First-principles data

Task: estimate the r2SCAN meta-GGA result for SrScO2 [P21/m].
Answer: E_form -3.1 eV per atom

Task: estimate the r2SCAN+rVV10 result for Ni3RuSb3 [P21, monoclinic].
Answer: E_form -0.2 eV per atom

Q: What does r2SCAN meta-GGA give for MgSc3GeN5 [Cmc21, orthorhombic]?
A: The E_form is -1.5 eV per atom.

Task: estimate the r2SCAN meta-GGA result for NbMoZn4 [P63mc, hexagonal].
Answer: E_form -0.2 eV per atom

Q: What does r2SCAN+rVV10 give for MnHf3Te4 [P-3m1] (no spin)?
A: The E_form is -0.4 eV per atom.

Task: estimate the r2SCAN meta-GGA result for Cu10In4Ga5AlS20 [I-4, tetragonal].
Answer: E_form -0.7 eV per atom

Task: estimate the r2SCAN meta-GGA result for ScCrS3 [P6322, hexagonal].
Answer: E_form -1.6 eV per atom

Q: What does r2SCAN+rVV10 give for MgV2Se4 [C2/m]?
A: The E_form is -1.1 eV per atom.

Q: What does r2SCAN+rVV10 give for NH4CrCl3 [Cc, monoclinic]?
A: The E_form is -1.0 eV per atom.

Q: What does r2SCAN meta-GGA give for Ca3CSe [P3m1] (no spin)?
A: The E_form is -1.0 eV per atom.

Q: What does r2SCAN meta-GGA give for MnCoAl2 [Imma, orthorhombic]?
A: The E_form is -0.4 eV per atom.

Task: estimate the r2SCAN meta-GGA result for RbMnGa3 [Pm-3m, cubic].
Answer: E_form 0.0 eV per atom

Q: What does r2SCAN meta-GGA give for Ba3P2F4 [C2221]?
A: The E_form is -3.1 eV per atom.

Q: What does r2SCAN meta-GGA give for SrCuAsF7 [P-1, triclinic]?
A: The E_form is -2.7 eV per atom.

Task: estimate the DFT (PBEsol) result for Ti5CuSn2 [I4/mcm].
Answer: E_form -0.3 eV per atom

Task: estimate the r2SCAN meta-GGA result for Ti4In3B2 [Pm, monoclinic].
Answer: E_form -0.5 eV per atom

Q: What does r2SCAN meta-GGA give for Zr2Ta2CuC3 [P63/mmc]?
A: The E_form is -0.6 eV per atom.

Task: estimate the r2SCAN meta-GGA result for WCo2B [Cmcm, orthorhombic].
Answer: E_form -0.2 eV per atom

Task: estimate the r2SCAN+rVV10 result for Gd2PdAuSe5 [P21/c, monoclinic].
Answer: E_form -1.2 eV per atom

Task: estimate the r2SCAN meta-GGA result for NaLiHgGe [Pnma, orthorhombic].
Answer: E_form -0.3 eV per atom

Q: What does r2SCAN+rVV10 give for InSnSiN3 [Pmn21, orthorhombic]?
A: The E_form is -0.4 eV per atom.

Q: What does r2SCAN meta-GGA give for Ge [Fm-3m]?
A: The E_form is 0.6 eV per atom.

Task: estimate the r2SCAN+rVV10 result for TiGeMoS4 [P1].
Answer: E_form -1.0 eV per atom

Task: estimate the r2SCAN meta-GGA result for AgGa2ZrO6 [P2/c, monoclinic].
Answer: E_form -2.1 eV per atom